compound  space group  case  method  remark  result
SnGe4C  P3m1  (11-20) surface, 5.9 Å thick layer  PBE  doubtful  DOS near E_F (about ±0.2 eV) 0.252 states/eV per atom
GeSiCSn  R3m  (11-20) surface, 5.7 Å film  PBE  -  DOS near E_F (about ±0.2 eV) 0.475 states/eV per atom
alpha-ZrSi  Pnma  (001) surface, 7.9 Å thick layer  LDA  -  DOS near E_F (about ±0.2 eV) 0.868 states/eV per atom
RuIr  P4/mmm  (110) surface, 11.4 Å thick layer  PBE  -  DOS near E_F (about ±0.2 eV) 1.245 states/eV per atom
AgAl5  C2/m  (100) surface, 7.1 Å thick layer  PBEsol  doubtful  DOS near E_F (about ±0.2 eV) 0.499 states/eV per atom
Au2InGa2  P63/mmc  (0001) surface, 19.3 Å film  LDA  -  DOS near E_F (about ±0.2 eV) 0.388 states/eV per atom
YRe2  P63/mmc  (10-10) surface, 9.4 Å film  r²SCAN  -  DOS near E_F (about ±0.2 eV) 0.581 states/eV per atom
AuGa  -  slab cut parallel to the (001) plane, approx. thickness 9 Å, La instead of the outermost Ga  r²SCAN  doubtful  DOS near E_F (about ±0.2 eV) 0.486 states/eV per atom
Mo6C5  C2/m  (110) surface, 8.8 Å thick layer  r2SCAN+SOC  -  DOS near E_F (about ±0.2 eV) 0.414 states/eV per atom
D022 NbPd3  I4/mmm  -  PBEsol  -  DOS near E_F (about ±0.2 eV) 0.465 states/eV per atom; average Fermi velocity 4.595 10⁵ m/s
TiIrO4  Cmmm  (010) surface, 12.9 Å thick layer  PBE  -  DOS near E_F (about ±0.2 eV) 0.475 states/eV per atom
PbSn  Pmma  -  PBEsol  -  DOS near E_F (about ±0.2 eV) 0.179 states/eV per atom; average Fermi velocity 6.158 10⁵ m/s
HfZrTaSe6  Cm  atomically thin sheet, 1-layer slab  PBE+D3(BJ)  -  DOS near E_F (about ±0.2 eV) 0.322 states/eV per atom
Nb3VN4  P-6m2  (11-20) surface, 4.4 Å thick layer  PBE  -  DOS near E_F (about ±0.2 eV) 0.729 states/eV per atom
NbW2S5Se  Cm  atomically thin sheet, 1-layer slab  MS2  -  DOS near E_F (about ±0.2 eV) 0.385 states/eV per atom
MoGeSi  I4mm  (110) surface, 11.5 Å thick layer  r²SCAN  -  DOS near E_F (about ±0.2 eV) 0.449 states/eV per atom